DFT results

1. BaPuV2O8 [C2/m]: r²SCAN shifted to the HSE06 gap long-wavelength refractive index 1.90, ε_inf 3.62, n(589 nm) 1.95, static electronic birefringence 0.070, 589 nm birefringence 0.070, Abbe number 28
2. Sc6Ga2CO [Fm-3m]: r²SCAN σ_abs/V for a small spherical nanoparticle in water at λ = 400–700 nm 13 μm²/μm³, σ_abs/V for a small spherical nanoparticle in water at λ = 700–1350 nm 3.1 μm²/μm³